With r²SCAN, we obtain for ZrCu2Zn3 (P6/mmm, no. 191) a T_c assuming an effective Coulomb repulsion μ* of 0.10 of 1.2 K and a T_c assuming an effective Coulomb repulsion μ* of 0.16 of 0.34 K.
With r²SCAN, we obtain for La2Pd2Ag (P4/mbm, no. 127) a T_c assuming an effective Coulomb repulsion μ* of 0.10 of 2.0 K and a T_c assuming an effective Coulomb repulsion μ* of 0.16 of 0.86 K.